Computed values

aqueous [VO(C2O4)(OH)(H2O)2] (octahedral, singlet, ligand bound by 2 carboxyl O; ligand, in any protonation state: oxalate) was studied in ωB97M-V/SMD//B3LYP-D4 with 12 explicit outer waters, where its total charge on the outer waters from IAO population analysis equals 0.31 e.
Within ωB97M-V/SMD//B3LYP-D4 with 12 explicit outer waters, aqueous-phase [Bi(C₂H₃N₃)(H₂O)₇]3+ (square antiprismatic, singlet, ligand bound by 1 ring N, protonated at ring N; ligand, in any protonation state: 1,2,4-triazole) is found to have a total charge on the outer waters from IAO population analysis of 0.63 e.
Within ωB97M-V/SMD//B3LYP-D4 with 12 explicit outer waters, the water-solvated [B(H₂PO₄)(OH)₂(H₂O)] complex (tetrahedral, singlet, ligand bound by 1 phosphoryl O, protonated at phosphoryl O ×2; ligand, in any protonation state: phosphate) is found to have a total charge on the outer waters from IAO population analysis of 0.26 e.
[Fe(C₂H₆O₇P₂)(H₂O)₅]⁺ in aqueous solution (octahedral, sextet, ligand bound by 1 phosphoryl O, protonated at alcohol O and phosphoryl O ×2; ligand, in any protonation state: 1-hydroxyethane-1,1-diphosphonate) was studied in ωB97M-V/SMD//B3LYP-D4 with 12 explicit outer waters, where its total charge on the outer waters from IAO population analysis equals 0.46 e.
the monoanion [GaF₄(H₂O)₂]⁻ in water solution (octahedral, singlet) was studied in ωB97M-V/SMD//B3LYP-D4 with 12 explicit outer waters, where its total charge on the outer waters from IAO population analysis equals -0.06 e.
the monoanion [VO₂(C₂H₃O₂)(OH)]⁻ in water solution (tetrahedral, singlet, ligand bound by 1 carboxyl O; ligand, in any protonation state: acetate) was studied in ωB97M-V/SMD//B3LYP-D4 with 12 explicit outer waters, where its total charge on the outer waters from IAO population analysis equals -0.21 e.
the water-solvated [Sn(C₂H₃O₂)(OH)₃(H₂O)₂] complex (octahedral, singlet, ligand bound by 1 carboxyl O; ligand, in any protonation state: acetate) was studied in ωB97M-V/SMD//B3LYP-D4 with 12 explicit outer waters, where its total charge on the outer waters from IAO population analysis equals -0.10 e.
Within ωB97M-V/SMD//B3LYP-D4 with 12 explicit outer waters, aqueous-phase [Au(C₃H₄N₂)(H₂O)₃]3+ (square planar, singlet, ligand bound by 1 ring N, protonated at ring N; ligand, in any protonation state: imidazole) is found to have a total charge on the outer waters from IAO population analysis of 0.87 e.
Within ωB97M-V/SMD//B3LYP-D4 with 12 explicit outer waters, the water-solvated [FeF(OH)(H₂O)₄] complex (octahedral, quintet) is found to have a total charge on the outer waters from IAO population analysis of -0.08 e.
Within ωB97M-V/SMD//B3LYP-D4 with 12 explicit outer waters, the dication [Cr(CH₃N₅)(OH)(H₂O)₄]²⁺ in water (octahedral, quartet, ligand bound by 1 ring N, protonated at ring N; ligand, in any protonation state: 5-aminotetrazolate) is found to have a total charge on the outer waters from IAO population analysis of 0.62 e.
the water-solvated [Pb(C₂O₄)(H₂O)₃] complex (square pyramidal, singlet, ligand bound by 2 carboxyl O; ligand, in any protonation state: oxalate) was studied in ωB97M-V/SMD//B3LYP-D4 with 12 explicit outer waters, where its total charge on the outer waters from IAO population analysis equals 0.00 e.
the dication [Zn(C₂H₃N)(H₂O)₅]²⁺ in water (octahedral, singlet, ligand bound by 1 N; ligand, in any protonation state: acetonitrile) was studied in ωB97M-V/SMD//B3LYP-D4 with 12 explicit outer waters, where its total charge on the outer waters from IAO population analysis equals 0.49 e.